Computed values

titanium aluminum nitride (TiAlN$_{2}$) (I4$_{1}$/amd, #141), one Br atom captured by the N monovacancy | r2SCAN+rVV10 on rescaled r2SCAN geometries (remark: not checked against measurements; the small cell strains the interstitial, raising its energy) | log10 of the vacancy-to-host-atom ratio at which half of the bromine is trapped at 100 °C: -85.1 | log10 of the vacancy-to-host-atom ratio at which half of the bromine is trapped at 400 °C: -47.0 | log10 of the vacancy-to-host-atom ratio at which half of the bromine is trapped at 800 °C: -29.4
nickel monosilicide (Pnma, #62), one Br atom captured by the Si monovacancy | PBEsol on rescaled r2SCAN geometries (remark: not checked against measurements; the small cell strains the interstitial, raising its energy) | log10 of the vacancy-to-host-atom ratio at which half of the bromine is trapped at 100 °C: -56.6 | log10 of the vacancy-to-host-atom ratio at which half of the bromine is trapped at 400 °C: -31.4 | log10 of the vacancy-to-host-atom ratio at which half of the bromine is trapped at 800 °C: -19.7
TaC (Fm-3m), Br trapped at a vacancy of C | RPBE on rescaled r2SCAN geometries (remark: not checked against measurements; the small cell strains the interstitial, raising its energy) | log10 of the vacancy-to-host-atom ratio at which half of the bromine is trapped at 100 °C: -70.1 | log10 of the vacancy-to-host-atom ratio at which half of the bromine is trapped at 400 °C: -38.5 | log10 of the vacancy-to-host-atom ratio at which half of the bromine is trapped at 800 °C: -23.9
tungsten mononitride (Pm-3m, #221), one Br atom captured by the N monovacancy | RPBE on rescaled r2SCAN geometries (remark: not checked against measurements; the lowest interstitial has a host atom off its site, which may take a high barrier to reach; in the undisturbed crystal it would dissolve less, bind to vacancies much more strongly and perhaps move faster; the small cell strains the interstitial, raising its energy; the small cell strains the trapped impurity, raising its energy) | log10 of the vacancy-to-host-atom ratio at which half of the bromine is trapped at 100 °C: -37.2 | log10 of the vacancy-to-host-atom ratio at which half of the bromine is trapped at 400 °C: -20.3 | log10 of the vacancy-to-host-atom ratio at which half of the bromine is trapped at 800 °C: -12.4